Computed values

We ran r2SCAN+rVV10 on La2InGaSe5 (space group Cmc21) and found that its magnitude of C_Q(Ga) is 13.4 MHz and its highest Ga NQR frequency is 6.86 MHz.